Calculated properties

2×1-reconstructed Si(100) surface with each dimer atom capped by a single hydrogen atom, reaction Si-H* + Si(OEt)4 → Si-OEt* + SiH(OEt)3 (ligand's swap with surface hydrogen), A_cell = 1.18 nm² by rev-vdW-DF2//r2SCAN+rVV10 (remark: not checked against measurements) → adsorption energy before reaction (negative if bound) -0.61 eV, reaction energy (from the separated reactants to the separated products) 0.31 eV, reaction energy (from the separated reactants to the separated products, at the best site found) 0.24 eV, reaction energy (from the separated reactants to the adsorbed products, before desorption) -0.17 eV, desorption energy of the gaseous product 0.48 eV
single H substituting for one O in amorphous In–Sc oxide of composition In:Sc = 5:1 by HISS (remark: a learned potential made the glass; not checked against measurements; some of its traps are shallow in r2SCAN, and may ionise in a larger cell; leaves out sites that trap nothing; at some sites another trap is over 1 eV lower) → standard deviation over sites of the transition level (+1/-1) 0.34 eV, standard deviation over sites of the transition level (+1/-1, after any downhill hop at each charge) 0.13 eV
Ta substituting for Ir at the Σ5 (310)[001] symmetric tilt grain boundary in IrAl with the CsCl structure, one solute per 0.85 nm² of GB, occupying the most loosely packed Ir site by DFT-r2SCAN (remark: not checked against measurements) → segregation energy from a substitutional site in bulk IrAl (negative if bound) -2.05 eV
F/AlN(0001) at θ = 0.75 F per surface Al, Si atom (bonded to 4 Cl, and to F of the surface) of intact adsorbed SiCl4, 1.00 nm⁻² coverage by r2SCAN on r2SCAN+rVV10 geometries (remark: the slab has an unscreened polarization field; at best metastable, as a reacted form is lower; a bond of the surface opens) → Bader charge of Si (ground state) 2.91 e, Bader charge of Si (with the core hole, counting its charge) 2.30 e, adsorbate's gain of Bader electrons with the core hole (which overstates the charge transfer) 0.28
near-interface H interstitial in the o-Hf0.5Zr0.5O2(100)/a-Al2O3 stack, amorphous Al2O3 layer, 3.5 Å away from interface 1, bonded to 1 oxygen when the charge is +1 and to 2 aluminum when it is -1 by TASK (remark: one site in one model; shallow levels aren't counted; its depth differs with its charge) → stable charge with the Fermi level at the VBM of orthorhombic Hf0.5Zr0.5O2 1 e, stable charge with the Fermi level at the CBM of orthorhombic Hf0.5Zr0.5O2 -1 e
bare a-Al2O3, Cl atom (bonded to B) of intact adsorbed BCl3, 0.90 nm⁻² coverage by HSE06 ΔSCF on r2SCAN+rVV10 geometries (remark: its lab check passed, but had no case like this; one small patch, and a learned potential made the glass; at best metastable, as a reacted form is lower; a bond of the surface opens) → core-level Cl 2p3/2 binding energy (from the vacuum level of the adsorbate-free surface, calibrated to one measured line) 205.18 eV
atomic H adsorbed on Al-terminated θ-CuAl2(001) precovered with 2.2 Me-amd per nm², 1.83 nm² cell, Me-amd: N,N'-dimethylacetamidinate by optB88-vdW//rev-vdW-DF2 (remark: the same calculation in rev-vdW-DF2 missed its lab check on clean surfaces; the layer has a lower arrangement that the search missed) → formation energy (against H2(g)) -0.33 eV
non-crystalline In–Ga–Zn oxide with [In]:[Ga]:[Zn] = 1:3:6, nearest metal to an H on metal at interstitial H (charge -1) by LAK on r2SCAN geometries (remark: such values missed their lab check; a learned potential made the glass; some sites include a lasting rearrangement of the glass; most sites probably have a lower form) → size of the quadrupole coupling C_Q of ⁶⁷Zn (mean over 23 sites where that is Zn) 21.2 MHz, size of the quadrupole coupling C_Q of ⁶⁷Zn (lowest of 23 sites where that is Zn) 8.3 MHz, size of the quadrupole coupling C_Q of ⁶⁷Zn (highest of 23 sites where that is Zn) 43.3 MHz, scatter (1σ) of the size of the quadrupole coupling C_Q of ⁶⁷Zn (over 23 sites where that is Zn) 7.9 MHz, size of the quadrupole coupling C_Q of ⁶⁷Zn (mean over the 18 sites where it's bonded to 3 O and 1 H) 22.3 MHz, size of the quadrupole coupling C_Q of ⁶⁷Zn (mean over the 5 sites where it's bonded to 4 O and 1 H) 17.1 MHz
non-crystalline In–Ga–Zn oxide with [In]:[Ga]:[Zn] = 3:2:1, O atom (bonded to 1 In and 2 Ga at 1.86 to 2.26 Å), quenched, defect-free, sample ID 7 by HSE06 on r2SCAN geometries (remark: such values missed their lab check; a learned potential made the glass) → quadrupole coupling C_Q of ¹⁷O 4.60 MHz
Pca2₁ HfO2 with 6.25% Y on cation sites, compensated by vacancies on 1.56% of O sites, (001) epitaxial film, biaxial strain of -2%, alloy modelled by one Hf30Y2O63 SQS, spatially uniform switching by oxygen transit through the metal planes, via Pbcm by r2SCAN+rVV10 (remark: not checked against measurements) → switching barrier 145.3 meV per formula unit, energy of the reversed state relative to the start, with the dopants left in place 2.6 meV per formula unit, spontaneous polarization (half the charge switched along c) 66.7 μC/cm²
Ru(0001)-(1×1)-H with H in all fcc hollows, Si atom (bonded to 3 O and C) of intact adsorbed (3-aminopropyl)triethoxysilane, 0.63 nm⁻² coverage by r2SCAN+rVV10 (remark: at best metastable, as a reacted form is lower) → shortest bond length Si-O 1.63 Å, longest bond length Si-O 1.64 Å, bond length Si-C 1.86 Å, height above the adsorbate-free surface's top heavy atom 5.0 Å
H impurity at the fcc Cu Σ9 (114)[1-10] symmetric tilt GB, interstitial solute, areal density 0.92 nm⁻² by DFT-r2SCAN (remark: a lower structure may exist) → shortest H-Cu distance 1.83 Å, Bader charge of the H solute -0.29 e, expansion normal to the boundary, relative to the clean one 0.02 Å
Sn-doped GaN (P63mc, 2.78% of N sites substituted, 1.2×10²¹ cm⁻³), neutral dopants arranged periodically, fixed undoped r2SCAN cell, without spin-orbit interaction by DFT-r2SCAN (remark: not checked against measurements) → theoretical mean energy of the majority-spin Sn p level in the gap (above the valence band edge) 1.31 eV, theoretical bottom of the majority-spin Sn p level in the gap (above the valence band edge) 0.88 eV, theoretical top of the majority-spin Sn p level in the gap (above the valence band edge) 1.73 eV, filling of the majority-spin Sn p level in the gap 100 %, share on Sn of the majority-spin Sn p level in the gap 34 %
NbSi2 (P6222), Sb migration by the vacancy mechanism, on Si's site, paired with a vacancy of Si by optB86b-vdW on r2SCAN geometries (remark: not checked against measurements) → solute-vacancy binding energy (positive if they attract) 0.63 eV
gas-phase protolysis Mo(CH2CHCH2)Cp(CO)2 + (CH3)2NNH2 → Mo(CH3N(CH3)NH)Cp(CO)2 + CH3CHCH2 by ωB97X-D3(BJ) → Mo-C distance (reacting bond in the first reactant) 2.20 Å, Mo-C Mayer bond order (reacting bond in the first reactant) 1.98, Hirshfeld charge on the Mo in the first reactant 0.38 e, H-N distance (reacting bond in the second reactant) 1.01 Å, H-N Mayer bond order (reacting bond in the second reactant) 0.99
inward diffusion of N at the Mo(100) surface, the most weakly bound atom of an adsorbed layer of 5.0 N atoms/nm² (4 per cell), with the others left on the surface, from its most stable site up to 2.15 Å deep to that 2.15 to 4.3 Å deep by BEEF-vdW + harmonic transition-state theory on rescaled rev-vdW-DF2 geometries and vibrations (remark: not checked against measurements) → log10 of the rate constant in s⁻¹ (200 °C) -4.8, log10 of the rate constant in s⁻¹ (300 °C) -1.7, log10 of the rate constant in s⁻¹ (400 °C) 0.5